Computed values

Mg3Rh4Al (space group Im-3m) (pair: Al Mg) was studied in a learned potential, where its minimum ΔE_swap for one atom pair (MLIP energies and geometries, no DFT relaxation) equals -0.12 eV and its MLIP energy of the most stable alternative ordering relative to the crystal (smallest cells, or any cell if clearly below the crystal, relaxed with the MLIP but not DFT) equals -8 meV atom⁻¹.
Within a learned potential, orthorhombic ordered NiIn0.5Ga0.5 (space group Pmm2) (pair: Ga In) is found to have a minimum ΔE_swap for one atom pair (MLIP energies and geometries, no DFT relaxation) of -0.22 eV and a MLIP energy of the most stable alternative ordering relative to the crystal (smallest cells, or any cell if clearly below the crystal, relaxed with the MLIP but not DFT) of -43 meV atom⁻¹.
cubic Ti4RuOs3 (space group Im-3m) (pair: Os Ru) was studied in a learned potential, where its minimum ΔE_swap for one atom pair (MLIP energies and geometries, no DFT relaxation) equals 0.00 eV and its MLIP energy of the most stable alternative ordering relative to the crystal (smallest cells, or any cell if clearly below the crystal, relaxed with the MLIP but not DFT) equals 0.0 meV atom⁻¹.
orthorhombic Co3RuB5 (space group Cmcm) (pair: Co Ru) was studied in a learned potential, where its minimum ΔE_swap for one atom pair (MLIP energies and geometries, no DFT relaxation) equals -0.03 eV and its MLIP energy of the most stable alternative ordering relative to the crystal (smallest cells, or any cell if clearly below the crystal, relaxed with the MLIP but not DFT) equals 10 meV atom⁻¹.
trigonal CoCuAl3 (space group P3m1) (pair: Co Cu) was studied in a learned potential, where its minimum ΔE_swap for one atom pair (MLIP energies and geometries, no DFT relaxation) equals 0.14 eV and its MLIP energy of the most stable alternative ordering relative to the crystal (smallest cells, or any cell if clearly below the crystal, relaxed with the MLIP but not DFT) equals 4 meV atom⁻¹.
Within a learned potential, monoclinic RbTlCdSe3 (space group Cc) (pair: Cd Tl) is found to have a minimum ΔE_swap for one atom pair (MLIP energies and geometries, no DFT relaxation) of 0.30 eV and a MLIP energy of the most stable alternative ordering relative to the crystal (smallest cells, or any cell if clearly below the crystal, relaxed with the MLIP but not DFT) of 7 meV atom⁻¹.
trigonal TiTa10Nb3C7 (space group P3) (pair: Nb Ta) was studied in a learned potential, where its minimum ΔE_swap for one atom pair (MLIP energies and geometries, no DFT relaxation) equals 0.00 eV and its MLIP energy of the most stable alternative ordering relative to the crystal (smallest cells, or any cell if clearly below the crystal, relaxed with the MLIP but not DFT) equals 0.0 meV atom⁻¹.
Within a learned potential, MgZr2H6 (space group P-3m1) (pair: Mg Zr) is found to have a minimum ΔE_swap for one atom pair (MLIP energies and geometries, no DFT relaxation) of 1.06 eV and a MLIP energy of the most stable alternative ordering relative to the crystal (smallest cells, or any cell if clearly below the crystal, relaxed with the MLIP but not DFT) of 10 meV atom⁻¹.